First-principles data

With HSE06-D3(BJ)//r²SCAN+rVV10, we obtain for the ligand transfer F* + HCl → Cl* + HF, which hands Cl to a top Al atom (originally bonded to 5 F) on α-AlF3(01-12) at its fivefold site (1.92 nm² cell) (remark: not checked against measurements; the ligand ends on another atom) a ΔE_r from the lowest-energy bound state found to the separated products of 1.43 eV.